Computed values

With r²SCAN, we obtain for ordered Rb1.5Li0.5ZnF4 (space group P-3m1) an electron effective mass of 0.61 m_e. With r2SCAN+rVV10, we obtain for SrBaSiSe4 (space group P2_1/m) an elastic constant (C46) of -4.3 GPa.